Simulation summary

Calculations on trigonal HfZrTiN3 (P3m1, No. 156) with mBEEF yield a calculated electronic band gap of 0.00 eV.

With HSE06, we obtain for Hf3Mn2In (Cmmm) (on the lattice of Hf3Ti2In) a calculated electronic band gap of 0.00 eV.

Calculations on trigonal Sr3SSe2 (P-3m1, No. 164) (external pressure of 2 GPa) with PBEsol yield a calculated electronic band gap of 1.97 eV.

With r2SCAN, we obtain for cubic ordered Mg0.75Zn0.25O (Pm-3m, No. 221) (-1% (001) biaxial strain) a calculated electronic band gap of 3.04 eV.